First-principles data

H2MnSeO5 [No. 15], neutral antisite Mn on the Se sublattice (Mn_Se), 36-atom cell, chemical potentials of the pure elements by revTPSS (remark: not the ground state; doubtful: it includes the strain energy of another functional's geometry) => defect formation energy -2.35 eV
(11-20)-oriented PbMn2Cl6 surface [No. 162], 9.7 Å thick film by SOGGA => ionization energy 5.93 eV
CrAuF6 [R-3], neutral F interstitial, 32-atom cell by SCAN0 => calculated widest gap near the Fermi level 1.610 eV, calculated gap between filled and empty levels 1.610 eV, net spin moment of the cell 7 μB, largest spin moment on one atom 2.799 μB
Cd2ZnSeTe2 [Cm], (010) surface, 6.6 Å film by PBEsol => surface energy 0.33 J/m2
(010)-oriented Sr2CaIr surface [No. 62], 14.5 Å thick film by r2SCAN+SOC => surface energy 0.44 J/m2
(100)-oriented ScZrSi surface [No. 129], 12.0 Å thick film by WC => calculated band gap 0.00 eV
SrCu2O2 [No. 141], Ag-on-Cu substitution (Ag_Cu), substitution level 1/12 by DD-r2SCANH => calculated widest gap near the Fermi level 3.510 eV, calculated gap between filled and empty levels 3.510 eV; vs expt.: undoped SrCu2O2 (tetragonal, I41/amd): optical gap 3.3 eV (direct, approximate)
La3Ag3In [No. 2], Au-on-Ag substitution (Au_Ag) (next to 1 Ag, 1 In and 7 La), substitution level 1/12 by HSE06 => density of states within about 0.4 eV of the Fermi level 0.817 states/eV per atom